Within r2SCAN+rVV10 on r2SCAN geometries, an Sn atom dissolved interstitially in amorphous Si2N2O (charge q = +1, EF − E_VBM = Eg/2, mean of the per-cell minimum-energy sites) (remark: not checked against measurements; a learned potential made the glass; the guest binds to a flaw of the glass in some cells) is found to have a solution energy referenced to bulk Sn of 2.32 eV and a solution energy relative to an isolated Sn atom of -1.07 eV. Within r2SCAN molecular dynamics, a lattice B atom given an initial recoil energy in boron nitride in F-43m (74 eV PKA bonded to 4 N, 184-atom supercell, 0 K, recoil along [0.34 0.92 -1], 49° from the direction to a bonded neighbor, impact parameter 0.6 Å relative to the B atom 2.5 Å ahead, single trajectory) is found to have an E_kin of the PKA at 22.65 fs of 1.63 eV, an E_kin of the PKA at 34.66 fs of 0.64 eV, an E_kin of the PKA at 51.6 fs of 0.44 eV, an E_kin of the PKA at 75.95 fs of 0.36 eV, an E_kin of the PKA at 115.38 fs of 0.66 eV and an E_kin of the PKA at 171.25 fs of 0.28 eV. A gain peak (mostly the antisymmetric deformation of CH3 bonded to Al) in the infrared difference spectrum (after less before, reacting groups only, field normal to the surface, 20 cm-1 line width) of the step O-SiMe3* + AlMe3 → O-AlMe2* + SiMe4 (earlier: SiMe3(NMe2) binds at O-H and loses NMe2 as HNMe2) on hydroxylated α-Al2O3(0001) slab bearing 15.3 bridging OH per square nanometer of surface (in-plane cell area of 1.4 nm²) was studied in r2SCAN+rVV10 (remark: not checked against measurements; the product may have lower forms), where its IR intensity increase ΔI per cell, as one line of the same peak height equals 3.6 km/mol. Within LAK on r2SCAN geometries, an O atom (bonded to 4 In; 3.69 Å from the defect) at interstitial H (charge -1; as a hydroxyl; nearest metals Zn at 2.6 Å, In at 2.7 Å, In at 3.0 Å, In at 3.1 Å and In at 3.1 Å) in amorphous indium gallium zinc oxide with an atomic ratio of In:Ga:Zn = 2:1:1 (remark: such values missed their lab check; a learned potential made the glass; metals trap two of the electrons, and in HSE06 such forms are almost never as stable as charge +1; includes a lasting rearrangement of the glass) is found to have an oxygen-17 quadrupolar coupling C_Q of -2.45 MHz.